DFT results

Mg-In-Sn compound Mg₆InSn (#123); LDA; volume: 22.0 Å³/atom
hexagonal tantalum disilicide; GGA-PBEsol; density of states within about 0.2 eV of the Fermi level: 0.367 states/eV per atom
bismuth sulphide (Bi₂S₃) (#166); LDA; calculated band gap: 0.42 eV [measured: Bi2S3 (orthorhombic, Pnma): band gap = 1.3 eV]
NbWSSe₃ (#156), (0001) in-plane biaxial strain of -3%; PBE+D3(BJ); strain normal to the (0001) plane: 1.233 %
CoPt2NiAl4 (Amm2), +3% biaxial strain in the (001) plane; GGA-PBEsol; density of states within about 0.2 eV of the Fermi level: 0.543 states/eV per atom; energy relative to the unstrained cell: 19.38 meV/atom; mean in-plane stress, positive in tension: 7.765 GPa
MoCrSi₂ (molybdenum chromium silicide) (#4), (001) in-plane biaxial strain of -2.4%; GGA-PBEsol; volume: 12.7 Å³/atom
NaLaZn₂Cd₂P₄ (#6), uniaxially strained by +2% along [010]; CHGNet 0.3.0 (machine-learned potential); energy relative to the unstrained cell: 1.229 meV/atom; uniaxial stress, positive in tension: 0.880 GPa
RbLaSn2O6 (P4/mmm), +0.75% biaxial strain in the (100) plane; HSE06@PBE; calculated band gap: 2.82 eV